formula & symmetry & functional & result \\
\hline
NaGd(SO$_{4}$)$_{2}$ & #11 & r2SCAN meta-GGA & principal EFG component V$_{zz}$ at the Na site -1.07 ×10²¹ V/m²; η$_{Q}$(Na) 0.87; unsigned quadrupole coupling constant (QCC) of Na 2.69 MHz; highest pure quadrupole resonance frequency of sodium 1.50 MHz; principal EFG component V$_{zz}$ at the Gd site 10.2 ×10²¹ V/m²; η$_{Q}$(Gd) 0.59 \\
Mg$_{5}$Rh$_{6}$Zn & #71 & r2SCAN meta-GGA & Rh 4d electron count per atom (filled states) 8.8; band center ε_4d − E$_{F}$ of occupied Rh states -1.76 eV; Zn 3d electron count per atom (filled states) 10; band center ε_3d − E$_{F}$ of occupied Zn states -6.57 eV \\
GaNpCl4 & R-3m & r²SCAN+rVV10 & magnitude of the spin contribution to the neptunium magnetic moment in the presence of SOC 3.57 μ_B; total spin moment M$_{spin}$ with spin–orbit coupling (SOC) 3.88 μB per formula unit \\
Co$_{4}$Ni$_{15}$Ge & #123 & r2SCAN meta-GGA & ω$_{p}$ 4.80 eV; rms electron group velocity at E$_{F}$ 3.10 ×10⁵ m/s; resistivity–mean free path product (ρλ) 9.57 ×10⁻¹⁶ Ω m²; plasma frequency along the direction where it is lowest 4.02 eV; largest principal value of ω$_{p}$ 5.15 eV; ρ$_{0λ}$ along the best axis 8.02 ×10⁻¹⁶ Ω m² \\
WCr & #74 & r2SCAN meta-GGA & interband contribution to ε$_{2}$ at 0.5 eV 38; interband contribution to ε$_{2}$ at 0.75 eV 36; interband contribution to ε$_{2}$ at 1 eV 61; interband contribution to ε$_{2}$ at 1.25 eV 58; interband contribution to ε$_{2}$ at 1.5 eV 39; interband contribution to ε$_{2}$ at 2 eV 32 \\
ordered RbI$_{0.2}$Br$_{0.8}$ & #71 & r²SCAN+rVV10 shifted to the HSE06 gap & photon energy hν at the 1 per micron onset of direct absorption 5.16 eV; calculated offset of the absorption onset above the band gap 0.15 eV; photon energy hν at the 10 per micron onset of direct absorption 6.08 eV; absorption coefficient at 589 nm from direct transitions 0.00 per μm; ideal PCE at 0.5 μm absorber thickness (direct transitions only) 0.0 % \\
BaCu$_{2}$P$_{2}$Se$_{6}$ & #2 & r²SCAN+rVV10 & 24 component of the elastic stiffness tensor in Voigt notation -1.7 GPa; 25 component of the elastic stiffness tensor in Voigt notation 4.8 GPa; 26 component of the elastic stiffness tensor in Voigt notation -9.0 GPa; 34 component of the elastic stiffness tensor in Voigt notation 13.4 GPa; 35 component of the elastic stiffness tensor in Voigt notation -2.9 GPa; 36 component of the elastic stiffness tensor in Voigt notation -0.3 GPa \\
Ag$_{2}$CuZnF$_{6}$ & #14 & r2SCAN meta-GGA & formation energy per atom -1.79 eV/atom \\
Ta$_{6}$FeGa$_{2}$ & #189 & r2SCAN meta-GGA & Fe local moment 0.64 μ_B \\
CuAsO$_{4}$ & #109 & r2SCAN meta-GGA & Weiss temperature -1020 K \\
BaPt$_{5}$Ge$_{2}$ & #71 & r2SCAN meta-GGA & CIE 1976 lightness 79; CIELAB red-green coordinate a* -1; colour coordinate b* 3; CIELAB chroma C* 3 \\
Hf$_{2}$Zn$_{2}$In & #127 & r2SCAN meta-GGA & electronic DOS at the Fermi energy 0.32 per eV per atom \\
LaAg$_{5}$ & #191 & r2SCAN meta-GGA & ρλ figure of merit along the worst transport axis 16.7 ×10⁻¹⁶ Ω m² \\
YCoSn3 & Cmmm & r2SCAN meta-GGA & Y 4d electron count per atom (filled states) 2.1; band center ε_4d − E$_{F}$ of occupied Y states -2.27 eV; Co 3d electron count per atom (filled states) 8.1; band center ε_3d − E$_{F}$ of occupied Co states -1.48 eV; Sn 5s electron count per atom (filled states) 1.4; band center ε_5s − E$_{F}$ of occupied Sn states -7.75 eV \\
NbRhAu & #107 & r2SCAN meta-GGA & density of states at the Fermi level with spin-orbit coupling 0.60 per eV per atom \\
InTiTaO$_{6}$ & #163 & r2SCAN meta-GGA & mean atomic volume 11.6 Å3/atom \\
MnPd$_{8}$Bi$_{2}$ & #71 & r2SCAN meta-GGA & Mn 3d electron count per atom (filled states) 5.4; band center ε_3d − E$_{F}$ of occupied Mn states -3.07 eV; Pd 4d electron count per atom (filled states) 9.4; band center ε_4d − E$_{F}$ of occupied Pd states -2.72 eV; Bi 6s electron count per atom (filled states) 1.7; band center ε_6s − E$_{F}$ of occupied Bi states -11.40 eV \\
ordered PdIn$_{0.25}$Ga$_{0.75}$ & #146 & r2SCAN meta-GGA & absorptive part ε$_{2}$ of the interband dielectric function averaged from 800 to 2500 nm 30 \\
CsK2CaBr5 & Immm & r²SCAN+rVV10 shifted to the HSE06 gap & long-wavelength refractive index 1.65; electronic contribution to the dielectric constant 2.74; index of refraction at 589 nm 1.68; optical birefringence (λ → ∞) 0.011; double refraction for 589 nm light 0.012; Abbe number 36 \\
Na5AmNbP4 & Cc & r2SCAN meta-GGA & calculated energy gap 0.12 eV \\
InUF$_{6}$ & #225 & r²SCAN+U & magnitude of the spin contribution to the uranium magnetic moment in the presence of SOC 0.83 μ_B \\
KBaBi & #194 & HSE06 hybrid DFT & calculated lowest direct bandgap 0.36 eV; calculated band gap with SOC 0.19 eV; calculated smallest same-k valence-to-conduction gap with SOC 0.19 eV \\
Li$_{3}$DySe$_{3}$ & #148 & r2SCAN meta-GGA & energy offset between the first and second valence bands 0.08 eV \\
Ga1 O6 Sr2 W1 & P2$_1$/c & r²SCAN+U & m$_{e}$* 1.80 m₀ \\